DFT results

Q: What does LC-ωPBE-D3(BJ)/SMD//B3LYP-D4 give for the aqueous reaction H14F2Si10 (SMILES F[Si]1(F)[SiH]2[SiH2][SiH]3[SiH2][SiH]([SiH2]2)[SiH2][SiH]1[SiH2]3) + S(O)2(OH)(OOH) → H14F2OSi10 (SMILES F[Si]1(F)O[SiH]2[SiH2][SiH]3[SiH2][SiH]([SiH2]2)[SiH2][SiH]1[SiH2]3) + H2SO4 (purely implicit solvation in pure water, undissociated molecules at 1 M) (remark: checked against only a few measurements)?
A: The G(products) − G(reactants) at 25 °C is -534.0 kJ mol⁻¹.

Task: estimate the PBEsol ΔSCF on r²SCAN+rVV10 geometries result for a C atom (bonded to 3 H and N; C-N 1.46 Å; one of 4 alike) of intact adsorbed Hf(NMe2)4 on hydroxylated wurtzite ZnO(0001), with 5.6 bridging OH per nm² (coverage 0.92 per nm²) (remark: its lab check passed, but had no case like this; the slab has an unscreened polarization field; the slab's own field lowers the top's lines by roughly 0.2 eV against the substrate's; a bond of the surface opens).
Answer: C 1s binding energy (referenced to the vacuum level of the adsorbate-free surface, calibrated to one measured line) 288.50 eV

Q: What does hybrid DFT (HSE06) give for interstitial B in wurtzite BeO [P63mc] (charge +3)?
A: The nearest-neighbor B–O distance is 1.48 Å, the B–O stretching force constant for the nearest O atom is 11.5 eV/Å², the interatomic distance r_B–O (2nd nearest O) is 1.48 Å, the bond-stretching force constant between boron and its 2nd closest oxygen atom is 10.8 eV/Å², the d(B–O) for the 3rd nearest O atom is 1.51 Å and the k_stretch(B–O) for the 3rd nearest O is 7.0 eV/Å².

Task: estimate the B2GP-PLYP-D3(BJ)//ωB97X-D3(BJ) result for the gas-phase dissociative ionization e⁻ + NbCl4(OSiMe3) → NbCl4⁺ + OSiMe3 + 2 e⁻ (remark: not checked against measurements).
Answer: thermochemical threshold at 0 K 11.95 eV

Task: estimate the DFT (r2SCAN) result for the Σ7 (321)[-111] symmetric tilt grain boundary in fcc Cu (normal tension at 0 K, lateral dimensions held fixed, 50-site periodic bicrystal, 4.4 Å narrowest, boundaries 12 Å apart, 450 eV basis cutoff, strain taken against the clean bicrystal's length) (remark: not fully relaxed).
Answer: distance from the center of the largest void to the nearest nucleus at 15% strain 2.9 Å and greatest lateral slip between neighboring atoms at 15% applied strain 1.3 Å

Task: estimate the r²SCAN with HSE06 band edges result for the C_Al defect in ordered In0.25Al0.75As [P-43m] (atomically ordered alloy) (remark: a charge may not be stable; this method missed its lab check).
Answer: lowest stable net charge -2 e

Q: What does DFT (PBEsol) give for the band of the Mo-Cl stretch of Cl bonded to Mo (one mode per cell) at the reacting site after the step O-MoCl4* + AlMe3 → O-MoMeCl3* + AlMe2Cl (earlier: MoCl5 binds at O-H and loses Cl as HCl) on (101) surface of α-cristobalite SiO2 with 4.9 Q³ silanols/nm² (cell area 1.6 nm²) (remark: such values missed their lab check in r2SCAN+rVV10; the product may have lower forms; less sure, as it couples to atoms that were held)?
A: The vibrational frequency in the harmonic approximation is 400 cm-1.

Q: What does DFT (r2SCAN) give for the Sr_Dy defect in Dy2O3 [Ia-3] (lattice site of multiplicity 8 and Wyckoff letter a, bonded to 6 O, bond lengths averaging 2.28 Å)?
A: The number of unpaired spins in the +1 charge state (4f electrons not counted) is 0.0, the number of unpaired spins in the 0 charge state (4f electrons not counted) is 1 and the number of unpaired spins in the -1 charge state (4f electrons not counted) is 0.0.

Q: What does TASK give for a near-interface Si vacancy in SiO2/Si0.75Ge0.25(110) with the Si0.75Ge0.25 strained to match Si (at a depth of 2.9 Å in the Si0.75Ge0.25 from interface 1) (remark: one site in one model; one charge is only metastable; includes a wider rearrangement of the stack; its rebonding leaves an atom further out short of a bond; the same calculation in HSE06 missed its lab check)?
A: The (+1/0) charge transition level above the VBM of Si0.75Ge0.25 is -0.39 eV.

Task: estimate the DFT (r2SCAN) result for an In atom (neighbours O at 2.07, 2.09, 2.10, 2.18, 2.20 and 2.55 Å; nearest metal In at 3.01 Å; 2.95 Å from the defect) at interstitial H (charge +1; as a hydroxyl; nearest metals In at 2.4 Å, Zn at 2.6 Å, In at 2.6 Å, In at 2.9 Å and Ga at 3.0 Å) in non-crystalline In–Ga–Zn oxide with [In]:[Ga]:[Zn] = 3:1:1 (remark: not checked against measurements; a learned potential made the glass; without the cell's charged background, about 0.2 eV higher per unit of positive charge; with the core hole its sign may differ).
Answer: initial-state indium 1s core-electron binding energy minus its mean value in the film without defects -0.15 eV and initial-state In 1s core-level binding energy shift relative to the same atom in the defect-free structure 0.29 eV

Task: estimate the RPBE//rev-vdW-DF2 result for the dissociation of adsorbed CH3N into adsorbed CH2N and H on the Si/Ti-terminated Ti5Si3(0001) surface (remark: not checked against measurements; the program warned about an electronic state).
Answer: reaction energy for separately adsorbed reactants and products -0.57 eV

Task: estimate the DD-PBE0 on HSE06 geometries result for the Pt_i defect in 4H-SiC [P6_3mc] (4H polytype, charge +1, spin 1/2, about C1 symmetry, nucleus: C with 4 Si at 1.84 to 2.04 Å and 1 Pt at 2.18 Å, 3.38 Å from the atom with the most spin).
Answer: isotropic ¹³C hyperfine coupling constant 1.70 MHz, ¹³C anisotropic hyperfine parameter b (A∥ = a + 2b) 5.53 MHz and spin-up minus spin-down electron count in the atom's Voronoi cell 0.051 electrons

Q: What does DFT (r2SCAN) give for the 102 O atoms in non-crystalline In–Ga–Zn oxide with [In]:[Ga]:[Zn] = 4:1:1 (undefected host, quenched structure no. 6) (remark: not checked against measurements; a learned potential made the glass)?
A: The mean initial-state 1s binding energy of the 13 O atoms bound to 2 In and 1 Ga minus that of all O atoms is -0.11 eV, the mean initial-state O 1s BE of the 5 atoms with a first shell of 2 In, 1 Ga and 1 Zn minus that of all O atoms is 0.21 eV, the mean initial-state 1s binding energy of the 4 O atoms bound to 2 In and 1 Zn minus that of all O atoms is -0.40 eV, the initial-state contribution to the oxygen 1s binding-energy shift, averaged over the 12 atoms bonded to 3 In and referenced to the average of all oxygen atoms is -0.43 eV, the mean initial-state 1s binding energy of the 11 O atoms bound to 3 In and 1 Ga minus that of all O atoms is 0.26 eV and the mean initial-state 1s binding energy of the 16 O atoms bound to 3 In and 1 Zn minus that of all O atoms is 0.09 eV.

Task: estimate the DFT (r2SCAN) result for Zn migration by the vacancy mechanism in Au [Fm-3m] (path: the lowest for long-range travel, on Au's site, paired with a vacancy of Au) (remark: a rival form or path lies close; the same calculation in PBEsol missed its lab check).
Answer: migration volume ΔVm = ∂Em/∂P 2.2 Å³, strain derivative of the migration barrier for biaxial strain in the (111) plane (tensile positive), minimum over orientations -24 meV/%, dE_m/dε for in-plane biaxial strain, (111) plane (ε > 0 in tension, max. over orientations) 12 meV/%, lower limit over orientations of the slope of hopping barrier versus tensile strain, uniaxial loading along [100] -34 meV/% and largest (most positive) strain coefficient of the migration energy among orientations, under uniaxial tension along [100] 15 meV/%

Task: estimate the PBEsol on HSE06 geometries result for N_O-v_Y in cubic Y2O3 [Ia-3] (charge +1, spin 1/2, on the Y site with 6 O at a mean 2.28 Å, about C1 symmetry, nucleus: Y with 6 O at 2.16 to 2.80 Å, 3.72 Å from the atom with the most spin) (remark: the isotropic part lacks core polarization).
Answer: isotropic HFCC of ⁸⁹Y -1.34 MHz and anisotropic ⁸⁹Y hyperfine parameter b (A∥ = a + 2b) -0.28 MHz

Task: estimate the rev-vdW-DF2//r²SCAN+rVV10 result for the etch step (*NH)2(*O)Si(OH) + HCl(g) → (*NH)2SiCl(OH) + *OH (HCl breaking the Si-O back bond) on amorphous Si2N2O with surface concentrations [NH2] = 1.7 nm⁻², [OH] = 3.4 nm⁻² and [NH] = 3.4 nm⁻² (fourfold-coordinated Si, initially 1.62/1.66 Å from its O neighbors and 1.70/1.73 Å from its N neighbors, 1.66 Å bond dissociates, 1.18 nm² simulation cell) (remark: not checked against measurements; one patch of a glass that a learned potential made; one site of one small amorphous model; the surface is metastable, as it has a lower form).
Answer: product energy relative to the separated reactants at the best site found -0.32 eV